DFT results

| compound | system | method | remark | reaction threshold energy from thermochemistry at 0 K [eV] |
|---|---|---|---|---|
| gas-phase ion-pair formation e⁻ + Co(allyl)(CO)3 → Co(allyl)(CO)2⁻ + CO⁺ + e⁻ | - | PBE0-D3(BJ)//ωB97X-D3(BJ) | not checked against measurements; the double hybrid and the other functionals disagree | 14.12 |
| gas-phase dissociative ionization e⁻ + SnEt2Cl → SnEtCl⁺ + C2H5 + 2 e⁻ | - | B2GP-PLYP-D3(BJ)//ωB97X-D3(BJ) | not checked against measurements | 9.26 |
| the gas-phase dissociative ionization e⁻ + CoH → Co⁺ + H + 2 e⁻ | - | CCSD(T)//ωB97X-D3(BJ) | not checked against measurements; spin-contaminated | 10.10 |
| gas-phase dissociative ionization e⁻ + B(allyl)Cl2 → B(allyl)Cl + Cl⁺ + 2 e⁻ | - | r2SCAN-D4//ωB97X-D3(BJ) | not checked against measurements | 17.35 |
| dissociative ionization of gaseous CF3OO to CF3⁺ + O2 + 2e⁻ by electron impact | parent molecule: trifluoromethylperoxyl radical | B2GP-PLYP-D3(BJ)//ωB97X-D3(BJ) | not checked against measurements | 10.51 |
| gas-phase ion-pair formation e⁻ + HMe-amd → CH3NHC(CH3)NCH2⁺ + H⁻ + e⁻ | parent molecule: N,N'-dimethylacetamidine | CCSD(T)//ωB97X-D3(BJ) | not checked against measurements | 8.62 |
| gas-phase reaction e + SeO2F2 → SeOF2 + O⁺ + 2e | - | r2SCAN-D4//ωB97X-D3(BJ) | not checked against measurements | 15.94 |
| gas-phase dissociative ionization e⁻ + nBuNH2 → nPr + CH2NH2⁺ + 2 e⁻ | parent molecule: butylamine | B2GP-PLYP-D3(BJ)//ωB97X-D3(BJ) | this method's mean absolute error is over its lab check's limit | 9.57 |
| gas-phase dissociative electron attachment e⁻ + MeCH=NH → CH2CHNH⁻ + H | parent molecule: ethanimine | CCSD(T)//ωB97X-D3(BJ) | not checked against measurements | 2.74 |
| reaction GaCl2(OH)(g) + e⁻ → GaCl2(g) + OH⁻(g) | - | PBE0-D3(BJ)//ωB97X-D3(BJ) | not checked against measurements | 2.48 |
| gas-phase dissociative ionization e⁻ + Mn(MeCp)(CO)2 → Mn(CO)2 + MeCp⁺ + 2 e⁻ | - | B2GP-PLYP-D3(BJ)//ωB97X-D3(BJ) | not checked against measurements; a ground state's spin is unsure; spin-contaminated | 11.68 |
| gas-phase ion-pair formation e⁻ + SeMe(SMe) → Se(SMe)⁻ + CH3⁺ + e⁻ | - | ωB97M-V//ωB97X-D3(BJ) | not checked against measurements | 10.23 |
| gas-phase reaction e + MoBr(CO)4 → Mo(CO)4 + Br⁺ + 2e | - | B2GP-PLYP-D3(BJ)//ωB97X-D3(BJ) | not checked against measurements | 14.15 |
| gas-phase DEA channel Pd(CO) + e⁻ → Pd⁻ + CO | - | B2GP-PLYP-D3(BJ)//ωB97X-D3(BJ) | not checked against measurements | 1.53 |
| dissociative electron attachment to gas-phase IrH(CO) yielding H⁻ and Ir(CO) | - | CCSD(T)//ωB97X-D3(BJ) | not checked against measurements; includes a large, rough spin-orbit shift | 2.09 |
| dipolar dissociation (DD) channel e⁻ + RuI3 → I⁻ + [RuI2]⁺ + e⁻ (gas phase) | - | ωB97M-V//ωB97X-D3(BJ) | not checked against measurements; a ground state's spin is unsure | 7.50 |